First-principles data

LAK on r²SCAN geometries gives an O atom (bonded to 1 In, 1 Ga and 1 Zn; 3.48 Å from the defect) at an O vacancy holding one H (charge +1; as H on metal; the missing O was bonded to 2 Ga and 2 Zn; nearest metals Ga at 1.8 Å, Ga at 1.9 Å, Zn at 2.6 Å, Zn at 3.3 Å and Zn at 3.6 Å) in low-density a-InGaZnO4 (ρ = 5.24 g/cm³) (remark: such values missed their lab check; a learned potential made the glass) a ¹⁷O quadrupole coupling constant (C_Q) of 4.57 MHz.